Crystal; System; Functional; Remark; Result
substrate-free Hf0.5Zr0.5O2 film with a thickness of 8 cation layers, cut parallel to the (011) plane of the polar Pca21 crystal; polar c axis, layer-by-layer Hf/Zr ordering, 4 adsorbed H2O per face per 37 Å² surface unit cell; r2SCAN+rVV10; not checked against measurements; "effective coordination number in cation layer 7, counted from the positively polarized surface 6.6; effective coordination number in cation layer 8, counted from the positively polarized surface 6.5"
substrate-free ZrO2 film with a thickness of 12 cation layers, cut parallel to the (101) plane of the polar Pca21 crystal; polar axis: c, adsorbates: none, face labels: as-cut polarization; r2SCAN+rVV10; "not checked against measurements; the film left that phase as it relaxed, and what it became depends on the search"; "effective coordination number in cation layer 7, counted from the positively polarized surface 6.6; effective coordination number in cation layer 8, counted from the positively polarized surface 6.6; effective coordination number in cation layer 9, counted from the positively polarized surface 6.4; effective coordination number in cation layer 10, counted from the positively polarized surface 6.4; effective coordination number in cation layer 11, counted from the positively polarized surface 5.9; effective coordination number in cation layer 12, counted from the positively polarized surface 5.2"
substrate-free HfO2 film with a thickness of 8 cation layers, cut parallel to the (011) plane of the polar Pca21 crystal; polar c axis, +3% in-plane biaxial strain, unpassivated, face labels refer to the polarization before relaxation; r2SCAN+rVV10; "not checked against measurements; the film left that phase as it relaxed, and what it became depends on the search"; "effective coordination number in cation layer 7, counted from the positively polarized surface 6.2; effective coordination number in cation layer 8, counted from the positively polarized surface 5.4"